First-principles data

* W2Te3S, sheet, +1.5% biaxial strain in its plane: GGA-PBEsol strain energy Es 5.370 meV/atom, mean in-plane 2D stress (positive = tensile) 1.787 N/m
* LuYSc2O6 [R32]: r²SCAN density 6.014 g cm⁻³, average distance from each atom to its closest neighbor 2.099 Å, lattice constant a 5.627 Å, unit-cell edge length c 13.59 Å, avg. NN distance at the Lu site (3 neighbors) 2.144 Å
* CuPt-ordered In2PAs [R3m]: GFN1-xTB (tight binding) (remark: without LO-TO splitting) highest-frequency Γ mode without LO–TO splitting 326 cm⁻¹
* Sn4S2SeTe [#25]: rev-vdW-DF2 (remark: doubtful: the gap is so narrow that the bands may be inverted) directionally averaged hole effective mass (harmonic mean) 0.139 m_0
* AlInAu [#216]: SevenNet-l3i5 (machine-learned potential) Hill shear modulus 9.85 GPa, polycrystalline Young's modulus (Hill) 28.43 GPa, elastic stiffness constant C11 97.75 GPa, elastic stiffness constant C12 75.26 GPa, elastic stiffness constant C44 9.02 GPa, ν_VRH 0.443
* AgCuCoSn [F-43m]: GGA-PBEsol formation energy per atom 0.17 eV per atom
* MoMnN2 [#187], -1% biaxial strain in the (11-20) plane: GGA-PBEsol average volume per atom 8.9 Å3/atom
* TiVCo2Si2 [P21/m]: GGA-PBEsol (remark: doubtful: it includes the strain energy of another functional's geometry) formation energy per atom -0.76 eV per atom